Within HSE06 on r2SCAN+rVV10 geometries, Be and Si co-doped wurtzite AlN (16.7% and 16.7% of cation sites, respectively) (zero stress, one Al32Be8Si8N48 SQS supercell, best unconstrained minimum-energy path found for switching 48 f.u.) is found to have a calculated bandgap (at the transition state) of 4.8 eV.
Within HSE06 on r2SCAN+rVV10 geometries, Ga and Lu co-doped wurtzite AlN (12.5% and 12.5% of cation sites, respectively) (cell and ions relaxed to zero stress, single Al36Ga6Lu6N48 SQS cell) (remark: this method missed its lab check) is found to have a calculated bandgap (counting any defect levels) of 4.7 eV.
Within HSE06 on r2SCAN+rVV10 geometries, zb-AlN:In,Gd with In on 8.33% and Gd on 8.33% of cation sites (cell and ions relaxed to zero stress, single Al40In4Gd4N48 SQS cell) (remark: this method missed its lab check; 4f levels left out) is found to have a calculated bandgap (counting any defect levels) of 4.1 eV.
Within HSE06 on r2SCAN+rVV10 geometries, w-Zn0.67Mg0.33O with 2.08% S on the anion sublattice (cell and ions relaxed to zero stress, single Zn32Mg16O47S SQS cell) (remark: this method missed its lab check) is found to have a calculated bandgap (counting any defect levels) of 3.2 eV.
non-polar orthorhombic (Pbcn) HfO2 with Y on 6.25% of the cation sites and H on 3.12% of the anion sites (stress-free, one quasi-random Hf30Y2O62H2 cell) was studied in HSE06 on r2SCAN+rVV10 geometries (remark: not checked against measurements), where its calculated bandgap (counting any defect levels) equals 6.4 eV.
Within HSE06 on r2SCAN+rVV10 geometries, scandium-doped HfO2 in the polar Pca2_1 phase, Sc on 12.5% of cation sites with compensating V_O on 3.12% of O sites (biaxially strained (-2%) (001) film, single Hf28Sc4O62 SQS, coherent polarization reversal, O-crossing path through Pbcm (cation planes traversed)) (remark: includes an atom's hop to another site) is found to have a calculated bandgap (at the transition state) of 5.1 eV.
Within HSE06 on r2SCAN+rVV10 geometries, Mg and Zr co-doped wurtzite AlN (8.33% and 8.33% of cation sites, respectively) ((0001) film, εxx = εyy = 0%, single SQS cell (Al40Mg4Zr4N48), lowest unconstrained switching pathway found, 48 f.u. switched) is found to have a calculated bandgap (at the transition state) of 3.3 eV.
Within PBEsol, antipolar orthorhombic Pbca Hf0.5Zr0.5O2 with a strontium cation fraction of 3.12% and a compensating oxygen-vacancy concentration of 1.56% of O sites (coherent with the (111) plane of the polar phase at +2% biaxial strain, in its own most stable orientation, one SQS supercell (Zr16Hf15SrO63)) (remark: not checked against measurements) is found to have a calculated bandgap (counting any defect levels) of 3.8 eV.
Within HSE06 on r2SCAN+rVV10 geometries, lutetium-doped ZrO2 in the polar Pca2_1 phase, Lu on 6.25% of cation sites with compensating V_O on 1.56% of O sites (coherent with the (001) plane of the polar phase at +2% biaxial strain, in its own most stable orientation, one SQS supercell (Zr30Lu2O63)) (remark: not checked against measurements) is found to have a calculated bandgap (counting any defect levels) of 4.9 eV.
HfO2 in the tetragonal P42/nmc phase with 6.25% silicon and 6.25% tin substitution on the cation sublattice (cell and ions relaxed to zero stress, single Hf28Si2Sn2O64 SQS cell) was studied in HSE06 (remark: not checked against measurements; the tetragonal cell is distorted, and is tetragonal only on average), where its calculated bandgap (counting any defect levels) equals 5.4 eV.
Na and Ga co-doped wurtzite ZnO (16.7% and 16.7% of cation sites, respectively) (zero stress, one Zn32Na8Ga8O48 SQS supercell, best unconstrained minimum-energy path found for switching 48 f.u.) was studied in HSE06 on r2SCAN+rVV10 geometries, where its calculated bandgap (at the transition state) equals 2.1 eV.
antipolar orthorhombic Pbca Hf0.5Zr0.5O2 with a terbium cation fraction of 12.5% and a compensating oxygen-vacancy concentration of 3.12% of O sites (cell and ions relaxed to zero stress, single Hf14Zr14Tb4O62 SQS cell) was studied in HSE06 on r2SCAN+rVV10 geometries (remark: not checked against measurements; 4f levels left out), where its calculated bandgap (counting any defect levels) equals 5.3 eV.
rock-salt GaN co-doped with 4.17 at.% Li and 4.17 at.% Nb (cation basis) (cell and ions relaxed to zero stress, single Ga44Li2Nb2N48 SQS cell) was studied in r²SCAN (remark: the same calculation in HSE06 missed its lab check), where its calculated bandgap (counting any defect levels) equals 1.3 eV.
a bilayer of WSSe (Se-W-S from the bottom) on WSSe (S-W-Se from the bottom) in AbA BcB stacking (under a vertical pressure of 8 GPa, sites lettered from the bottom, anions in capitals) was studied in HSE06 on r2SCAN+rVV10 geometries (remark: not checked against measurements), where its calculated bandgap equals 1.6 eV.
a bilayer of GaSe-type GaInSe2 (Se-In-Ga-Se from the bottom) on ZrSe2 in AbC AccA stacking (stacking order: bottom → top, anions: uppercase, in-plane lattices: strained to match) was studied in LDA (remark: not checked against measurements), where its calculated bandgap equals 0.4 eV.
tetragonal (P42/nmc) Hf0.5Zr0.5O2 with C on 3.12% of the anion sites and compensating vacancies on 3.12% of the O sites (stress-free, one quasi-random Hf16Zr16C2O60 cell) was studied in r²SCAN (remark: not checked against measurements; the tetragonal cell is distorted, and is tetragonal only on average), where its calculated bandgap (counting any defect levels) equals 3.1 eV.